Q: What does r2SCAN give for Pd2CaP2 (space group I4/mmm, no. 139)?
A: The density of states within about 0.2 eV of the Fermi energy is 0.350 states/eV per atom.

Task: estimate the PBE result for LiInO (space group P4/mmm, no. 123) (-0.8% biaxial strain in the (110) plane).
Answer: density of states within about 0.2 eV of the Fermi energy 0.139 states/eV per atom

Q: What does r2SCAN give for Ti3MoRuCo (space group P4mm)?
A: The density of states within about 0.2 eV of the Fermi energy is 0.663 states/eV per atom, the near-EF spin polarization is 5.47 % and the maximum local spin moment is 1.229 μ_B.

Task: estimate the LDA result for PtTiSe4 (space group C2/m, no. 12) (remark: doubtful).
Answer: density of states within about 0.2 eV of the Fermi energy 0.334 states/eV per atom

Task: estimate the r2SCAN result for TiPbO2Te (space group Pmm2, no. 25).
Answer: density of states within about 0.2 eV of the Fermi energy 0.089 states/eV per atom

Q: What does LDA give for η-InCu2?
A: The density of states within about 0.2 eV of the Fermi energy is 0.186 states/eV per atom.

Task: estimate the PBEsol result for Cu2CoPtAl4 (space group Cmmm) (+2% biaxial strain in the (100) plane, other dimensions held).
Answer: density of states within about 0.2 eV of the Fermi energy 0.365 states/eV per atom, near-EF spin polarization -18.47 %, maximum local spin moment 0.537 μ_B, energy relative to the unstrained structure 9.789 meV per atom and average in-plane stress (σxx + σyy)/2 (tensile > 0) 5.969 GPa

Task: estimate the PBEsol result for HfNb3Si4 (space group Pm).
Answer: density of states within about 0.2 eV of the Fermi energy 0.531 states/eV per atom

Task: estimate the PBE result for Ni2RuTa (space group P4/mmm, no. 123).
Answer: density of states within about 0.2 eV of the Fermi energy 0.879 states/eV per atom, mean magnitude of the group velocity on the Fermi surface 2.444 10⁵ m/s, Hill-averaged shear modulus GH 111.4 GPa, VRH Young's modulus 289.0 GPa, elastic modulus C11 342.2 GPa and elastic modulus C12 215.3 GPa

Q: What does PBE give for VTiO4 (space group I-4m2, no. 119) (+2% biaxial strain in the (110) plane)?
A: The density of states within about 0.2 eV of the Fermi energy is 0.518 states/eV per atom, the near-EF spin polarization is 97.02 % and the maximum local spin moment is 1.098 μ_B.

Q: What does LDA give for AgScC2 (space group P4/nmm, no. 129)?
A: The density of states within about 0.2 eV of the Fermi energy is 0.216 states/eV per atom.

Q: What does RPBE give for Li3Ag3PAs (space group P3m1) (at 5 GPa)?
A: The density of states within about 0.2 eV of the Fermi energy is 0.042 states/eV per atom.